Simulation summary

formula	theory	remark	result
the reaction CH3C(C)O* → CH2C(C)O* + H* on Mo(110)	r²SCAN+rVV10//rev-vdW-DF2	the same calculation in rev-vdW-DF2 missed its lab check	activation barrier from the adsorbed reactant 0.56 eV
loss of one F atom from adsorbed Al(C<sub>2</sub>H<sub>5</sub>)<sub>2</sub>F to the surface, forming Al(C<sub>2</sub>H<sub>5</sub>)<sub>2</sub>* and F*, on Al-terminated Al<sub>3</sub>Ti(110)	r²SCAN+rVV10//rev-vdW-DF2	the same calculation in rev-vdW-DF2 missed its lab check	activation barrier from the adsorbed reactant 0.59 eV; energy of the transition state relative to the gas-phase reactant -0.95 eV